ordered InP0.5As0.5 in No. 216 was studied in PBE+D3 (remark: doubtful: it includes the strain energy of another functional's geometry), where its energy difference ΔE with respect to the R3m ordered configuration equals 0.082 meV per atom.

Within LDA, CuAu-ordered Ga0.5Al0.5As in No. 115 (remark: doubtful: it includes the strain energy of another functional's geometry) is found to have an energy difference ΔE with respect to the R3m ordered configuration of 0.916 meV per atom.

Al2NP in No. 160 (Pm atomic arrangement with 50% mixed pairs) was studied in r2SCAN+D3(BJ), where its energy difference ΔE with respect to the R3m ordered configuration equals 0.000 meV per atom.

Within PET-MAD-S 1.6 (machine-learned potential), ordered GaP0.5Sb0.5 in No. 115 is found to have an energy difference ΔE with respect to the R3m ordered configuration of -9.669 meV per atom.

Within MACE-MPA-0 (machine-learned potential), ordered ZnS0.5Se0.5 in No. 216 is found to have an energy difference ΔE with respect to the R3m ordered configuration of 0.154 meV per atom.